Computed values

Compound  Symmetry  System  Method  Remark  Result
ZnInGaO4  R3m  B on In's site, ordered model, charge +3, 1 unpaired electron, B relaxed off the site, no free-carrier scattering, 1e20 defects/cm³, averaged over directions  r2SCAN + T-matrix and Boltzmann transport  this method missed its lab check on dopants that give free carriers; the defect's scattering is probably a little low; leaves out scattering by the defect's spin or reorientation; the real, disordered material conducts heat much less well  lattice thermal conductivity at 200 K 21.3 W/(m K); lattice thermal conductivity at 400 K 11.5 W/(m K); lattice thermal conductivity at 600 K 7.98 W/(m K)
Ta_ad on the Al-terminated Al3Ta(110) slab already carrying 8.6 F adatoms per nm²  -  lateral cell area: 1.4 nm²  rev-vdW-DF2  the surface itself rearranges  shortest bond from adsorbate Ta to surface Ta 2.63 Å; shortest bond from adsorbate Ta to surface Al 2.70 Å
(101) surface of α-cristobalite SiO2 with 4.9 Q³ silanols/nm²  -  band of the O-H stretch of weakly hydrogen-bonded OH2 bonded to Y (one mode per cell) at the reacting site after the step Y-O-H* + HfCl4 → Y-O-HfCl3* + HCl (earlier: YCp3 binds at O-H and loses Cp as CpH, then H2O replaces the grafted group's Cp with OH, releasing CpH (twice)), A_cell = 1.6 nm²  DFT-PBEsol  not checked against measurements; another conformer than in r2SCAN+rVV10; one OH had gained or lost an atom beforehand, which the equation doesn't show; the product may have lower forms  infrared intensity (per cell, field normal to the surface) 1.7 km/mol
GaN (gallium(III) nitride)  -  tin-manganese pair (SnGa–MnGa), charge 0, spin 5/2, about C1 symmetry, nucleus: Mn with 4 N at 2.05 to 2.09 Å, part of the defect and with the most spin  PBEsol on HSE06 geometries  not checked against measurements  quadrupole coupling eQVzz/h of ⁵⁵Mn 15.0 MHz
HfO2 on (001) silicon  -  O atom (bonded to 2 Hf at 1.97 Å with an angle of 148°; 1.0 Å from the defect's centre; 2.6 Å into the amorphous HfO2 from the interface) at an O vacancy (charge +2; 2.7 Å into the amorphous HfO2 from the interface) in a stack  PBEsol ΔSCF on HSE06 geometries  atoms' shifts narrowly missed their lab check; one small model of the interface; includes a wider rearrangement of the stack; atoms move off their sites  core-level O 1s binding-energy shift (relative to the same atom without the defect) 0.37 eV; initial-state part of the O 1s shift (relative to the same atom without the defect) 0.40 eV; final-state (screening) part of the O 1s shift (relative to the same atom without the defect) -0.03 eV
Ta occupying Si sites at the coincidence-lattice interface of tetragonal MoSi2(110) against Ti-terminated TiN(111)  -  0.71 nm² of interface per solute atom, surface cell ratio 4:9, relative rotation 0.1°, residual TiN strain 0.9% / 0.6%  DFT-PBEsol  the same calculation in r2SCAN missed its lab check; an idealized interface, with no sites tried inside the TiN; the conductor would break within itself first  Rice-Wang change in the work of separation per solute atom (negative if embrittling) (solute on the TiN fracture surface) 2.52 eV
amorphous oxide of In and Zn in the atomic ratio 5:1  -  In atom (bonded to 5 O; 2.91 Å from the defect) at interstitial H (charge -1; as H on metal; nearest metals In at 1.9 Å, In at 2.0 Å, In at 2.9 Å, In at 3.1 Å and In at 3.3 Å)  LAK on r2SCAN geometries  such values missed their lab check, which had only other elements; a learned potential made the glass; usually not the lowest form at this charge; includes a lasting rearrangement of the glass; the sign means little, as η is near 1  quadrupole coupling C_Q of ¹¹⁵In -175 MHz
m-hafnia  -  zirconium-magnesium pair (ZrHf–MgHf), charge -1, spin 1/2, about C1 symmetry, nucleus: Hf with 7 O at 2.03 to 2.21 Å, 2.16 Å from the atom with the most spin  DD-PBE0 on HSE06 geometries  this charge is never the stable one; the isotropic part lacks core polarization  isotropic ¹⁷⁷Hf hyperfine coupling a -19.1 MHz; axial ¹⁷⁷Hf hyperfine coupling b (A∥ = a + 2b) -0.84 MHz
hexagonal SiC (4H, P6₃mc) containing 7.6×10²⁰ Cd atoms/cm³ in place of 1.56% of the C atoms  -  neutral impurity under periodic boundary conditions, hexagonal-layer site surrounded by 4 Si, site-symmetry group 3m, cell held at the undoped r2SCAN lattice, without spin-orbit coupling  HSE06 on r2SCAN geometries  not checked against measurements  share of the conduction band edge on Cd 3.3 %; spin splitting of the conduction band edge (minority minus majority) 0.032 eV
BN (boron nitride)  F-43m, no. 216  palladium interstitial defect (Pd_{i}), using elemental reference phases for the atomic chemical potentials  r2SCAN with HSE06 band edges  a lower state may be missing; not converged with the cell's size; not checked against measurements  formation energy with Fermi level in mid gap 18.72 eV; most stable charge with Fermi level in mid gap 0.00 e
theta-Al2O3  C2/m  S migration by the interstitial mechanism, path: the lowest for long-range travel along one line, charge 0  hybrid DFT (HSE06)  not checked against measurements  lowest principal value of the saddle's elastic dipole less the ground state's orientation average (positive if it expands the crystal) -1.3 eV; middle principal value of the saddle's elastic dipole less the ground state's orientation average (positive if it expands the crystal) -0.9 eV; highest principal value of the saddle's elastic dipole less the ground state's orientation average (positive if it expands the crystal) 13.2 eV
beta-Si3N4  P63/m  Tc on Si's site, net spin 0 μB at charge -1 and 1 μB at charge -2  DFT (r2SCAN)  such values missed their lab check  relaxation energy (charge -1, from the geometry of charge -2) 0.90 eV; Huang Rhys factor (charge -1, from the geometry of charge -2) 23; effective phonon energy (charge -1, along the -1/-2 configuration coordinate) 32 meV; relaxation energy (charge -2, from the geometry of charge -1) 0.73 eV; Huang Rhys factor (charge -2, from the geometry of charge -1) 20; effective phonon energy (charge -2, along the -1/-2 configuration coordinate) 29 meV
the gas-phase dissociation Ru(vtms)(CO)3⁺ → Ru(CO)3 + SiMe3(vinyl)⁺  -  vtms: vinyltrimethylsilane  ωB97M-V//ωB97X-D3(BJ)  not checked against measurements  dissociation energy at 0 K 4.02 eV
an extra Rh atom in amorphous GeSe  -  charge +1, Fermi level at mid-gap, mean over cells' lowest sites  DD-PBE0 on r2SCAN geometries  not checked against measurements; a learned potential made the glass  solution energy (against a free Rh atom) -6.01 eV
4H-SiC  P63mc  Cl on C's site next to a vacancy of Si, in its lowest form at each charge  DFT (r2SCAN)  not checked against measurements  relaxation volume (charge 0) 7.8 Å³; slope of the formation energy with tensile biaxial strain in the (001) plane (charge 0) -165 meV/%; slope of the formation energy with tensile strain under uniaxial stress along [100] (charge 0, minimum over orientations) -81 meV/%; slope of the formation energy with tensile strain under uniaxial stress along [100] (charge 0, maximum over orientations) -54 meV/%
bromellite (beryllia)  -  hydrogen-boron pair (H_{i}–B_{Be}), charge-state-specific ground-state geometry  DFT (r2SCAN)  the pair may not be bound; not checked against measurements  relaxation volume (charge +2, Fermi level at the valence band top) 3.5 Å³; relaxation volume (charge +2, Fermi level at the conduction band bottom) 19.3 Å³; slope of the formation energy with tensile biaxial strain in the (001) plane (charge +2, Fermi level at the valence band top) 54 meV/%; slope of the formation energy with tensile strain under uniaxial stress along [100] (charge +2, Fermi level at the valence band top, minimum over orientations) 18 meV/%; slope of the formation energy with tensile strain under uniaxial stress along [100] (charge +2, Fermi level at the valence band top, maximum over orientations) 25 meV/%
TaN (tantalum mononitride)  P-62m, no. 189  iodine interstitial defect (I_{i}), I_N plus the kicked-out N atom, p_I2 = 1 bar, competing compounds not considered  RPBE on rescaled r2SCAN geometries  not checked against measurements; the small cell strains the interstitial, raising its energy  log10 of the solubility in I atoms per host atom (100 °C) -172.2; log10 of the solubility in I atoms per host atom (400 °C) -97.8; log10 of the solubility in I atoms per host atom (800 °C) -63.3
the aqueous cleavage of the Si-H bond of SiH(SiH3)2-H (a cluster model of silicon) by HF  -  4 further explicit waters, etchant at 1 mol/L, associative path  LC-ωPBE-D3(BJ)/SMD//B3LYP-D4  this method missed its lab check  Gibbs energy of the reactant complex relative to the separated reactants (25 °C) 29.8 kJ/mol; Gibbs energy of the intermediate relative to the separated reactants (adduct, 25 °C) 80.2 kJ/mol; Gibbs energy of the second transition state relative to the separated reactants (Si-H breaks and 2 H transfers, 25 °C) 89.4 kJ/mol; Gibbs energy of the product complex relative to the separated reactants (25 °C) -20.4 kJ/mol
O-adsorbed Rh(111) (θ = 4.0 O/nm², initially adsorbate-free surface)  -  A = 0.75 nm² per surface cell  r2SCAN+rVV10  r2SCAN+rVV10's magnetism here may be an artefact  number of broken back bonds in the cell 0
amorphous In-Ga-Zn oxide (In:Ga:Zn = 3:2:1)  -  O atom (neighbours Ga at 1.82 Å (which has 4 O), In at 2.11 Å (5 O), In at 2.12 Å (6 O); 2.75 Å from the defect) at an O vacancy (charge +2; the missing O was bonded to 1 In and 2 Ga; nearest metals In at 2.2 Å, Ga at 2.4 Å, Ga at 3.2 Å, In at 3.7 Å and Ga at 3.8 Å)  r2SCAN ΔSCF  not checked against measurements; a learned potential made the glass; without the cell's charged background, about 0.2 eV higher per unit of positive charge  core-level O 1s binding-energy shift (relative to its element's mean in the defect-free film) 0.00 eV
bixbyite indium(III) oxide  Ia-3, no. 206  zinc-gallium pair (ZnIn–GaIn), charge 0, spin 1/2, on the In site with 6 O at a mean 2.18 Å and the In site with 6 O at a mean 2.19 Å, about C1 symmetry, nucleus: In with 6 O at 2.13 to 2.21 Å, 2.21 Å from the atom with the most spin  hybrid DFT (HSE06)  a lower, rearranged state exists  quadrupole coupling eQVzz/h of ¹¹⁵In -141 MHz; field-gradient asymmetry η 0.22; net spin on the atom (in its Voronoi cell) -0.008 electrons; net s spin on the atom (in its PAW sphere) -0.004 electrons; net p spin on the atom (in its PAW sphere) -0.006 electrons; net d spin on the atom (in its PAW sphere) -0.001 electrons
Ru(EtCp)2 adsorbed on Ru(0001) precovered with 3.8 CO per nm²  -  lateral cell area: 1.59 nm²  rev-vdW-DF2  this method missed its lab check on clean surfaces  adsorption energy (negative if bound) -1.79 eV; change in adsorption energy from the clean surface (positive if weaker) -0.33 eV
bromine-terminated silicon (111) with one Si-Br bond per top-layer atom  -  etch step (*Si)3SiBr + H2O(g) → (*Si)2SiBr(OH) + *SiH (H2O breaking the Si-Si back bond), 1.15 nm² slab model  HSE06-D3(BJ)//r2SCAN+rVV10  r2SCAN+rVV10 missed its lab check on barriers; a higher saddle may lie on the way  activation barrier (from the adsorbed state) 2.91 eV; overall barrier (largest rise from any state to a later one) 2.91 eV
reaction NiCl2(g) + Si2Cl6(g) → Ni(SiCl3)Cl(g) + SiCl4(g)  -  -  transition-state theory with Eckart tunneling on PBE0-D3(BJ)//ωB97X-D3(BJ)  not checked against measurements; needs a change of spin, so may be far slower  log10 of the rate constant in cm³ molecule⁻¹ s⁻¹ (100 °C, triplet path, high-pressure limit) -24.0; log10 of the rate constant in cm³ molecule⁻¹ s⁻¹ (200 °C, triplet path, high-pressure limit) -21.9; log10 of the rate constant in cm³ molecule⁻¹ s⁻¹ (300 °C, triplet path, high-pressure limit) -20.5; log10 of the rate constant in cm³ molecule⁻¹ s⁻¹ (400 °C, triplet path, high-pressure limit) -19.4